{"formula": "IrAl", "sg": "No. 221", "case": "one Ar atom captured by the Al monovacancy", "xc": "r²SCAN+rVV10 on rescaled r²SCAN geometries", "remark": "not checked against measurements; the real crystal is probably full of vacancies, unlike this ideal one; the small cell strains the interstitial, raising its energy", "common logarithm of the vacancy content per matrix atom that puts half of the Ar in Ar–vacancy complexes at 100 °C": -102.6, "common logarithm of the vacancy content per matrix atom that puts half of the Ar in Ar–vacancy complexes at 400 °C": -56.7, "common logarithm of the vacancy content per matrix atom that puts half of the Ar in Ar–vacancy complexes at 800 °C": -35.3}